{"formula": "the reaction HI* → H* + I* on Al-terminated Al3Ta(110) precovered with 6.5 I per nm²", "case": "1.4 nm² cell", "xc": "harmonic transition-state theory on optB88-vdW//rev-vdW-DF2", "remark": "the same calculation in rev-vdW-DF2 missed its lab check on clean surfaces' barriers; the layer has a lower arrangement that the search missed", "log10 of the forward rate constant in s⁻¹ at 200 °C": 4.7, "log10 of the forward rate constant in s⁻¹ at 300 °C": 6.0, "log10 of the forward rate constant in s⁻¹ at 400 °C": 7.0, "log10(reaction probability per collision from the gas) at 300 °C, site blocking by the layer ignored": -6.0}
{"formula": "elementary step COOH* → CO₂* + H* on D0₂₃-type ZrAl₃(110) with Al termination", "xc": "harmonic transition-state theory on RPBE//rev-vdW-DF2", "log10 of the forward rate constant in s⁻¹ at 200 °C": 0.1, "log10 of the forward rate constant in s⁻¹ at 300 °C": 2.4, "log10 of the forward rate constant in s⁻¹ at 400 °C": 4.0, "log10 of the site-normalized backward rate constant in s⁻¹ at unit coverages, 300 °C": 2.5}
{"formula": "step AlH(CH₃)₂* + CuI* → AlH(CH₃)₂I* + Cu* on the η2-CuAl(001) surface terminated by Al/Cu (setting b < c < a)", "xc": "harmonic transition-state theory on rev-vdW-DF2", "remark": "this method missed its lab check on barriers", "log10 of the forward rate constant in s⁻¹ at 200 °C, per site at unit coverages": 2.0, "log10 of the forward rate constant in s⁻¹ at 300 °C, per site at unit coverages": 4.0, "log10 of the forward rate constant in s⁻¹ at 400 °C, per site at unit coverages": 5.4, "log10 of the site-normalized backward rate constant in s⁻¹ at unit coverages, 300 °C": 7.8}
{"formula": "reaction Mo(PhEt)2* → Mo(PhEt)* + PhEt* on Mo(321)", "case": "PhEt: ethylbenzene", "xc": "harmonic transition-state theory on RPBE//rev-vdW-DF2", "remark": "an adsorbate's ring lies on the surface, and has nearly left its metal; the barrier may be too low, as DFT didn't follow the whole path", "log10 of the forward rate constant in s⁻¹ at 200 °C": 9.9, "log10 of the forward rate constant in s⁻¹ at 300 °C": 10.5, "log10 of the forward rate constant in s⁻¹ at 400 °C": 10.9, "log10 of the site-normalized backward rate constant in s⁻¹ at unit coverages, 300 °C": 10.0}